First-principles data

otherwise H-covered Si(001)-2×1, band of the antisymmetric Si-H stretch of SiH2 bonded to two Si (one mode per cell) at the reacting site after the step Si2H6(g) → Si2H5* + H* (at the two atoms of one dimer (bare Si and bare Si)), 2.4 nm² cell by rev-vdW-DF2 (remark: the product may have lower forms) -> band position (harmonic approximation) 2117 cm-1
α-quartz SiO2, S_O-O_i, charge 0, C1 symmetry, local vibrational mode: the only one, mainly a stretch of Si-O, in a phonon gap by RPBE at r2SCAN's lattice (remark: its lab check passed, but had no case like this) -> harmonic wavenumber ν̃ 915 cm-1
monoclinic HfO2, C_O-C_O, charge +1, at a 3-fold site of O, C1 symmetry, local vibrational mode: the only one, mainly a stretch of C-C by HSE06 at r2SCAN's lattice (remark: its lab check passed, but had no case like this) -> harmonic wavenumber ν̃ 1675 cm-1
β-Si3N4(0001) covered with NH2 (6.0 nm⁻²) and NH (6.0 nm⁻²), band of the antisymmetric N-H stretch of weakly hydrogen-bonded NH2 bonded to Si (the lower in wavenumber of 2 such; one mode per cell) at the reacting site after the step Mo(CO)6 → Mo(CO)5* + CO, 1.5 nm² per periodic cell by rev-vdW-DF2 (remark: such values missed their lab check in r2SCAN+rVV10; the product may have lower forms) -> band position (harmonic approximation) 3492 cm-1